First-principles data

clean Si(100)-p(2×2) with buckled dimers, one impact of a neutral 50 eV Kr atom, normal incidence, impact line 1.79 Å from a top Si atom and 0.84 Å from another Si atom 1.4 Å below the top, slab at 0 K; r2SCAN (remark: not checked against measurements; a longer run might end differently; not converged with the k-mesh; one trajectory, not a mean); post-impact energy of the relaxed slab and all species leaving it, kinetic energy excluded, with respect to the original slab and the isolated projectile: 9.20 eV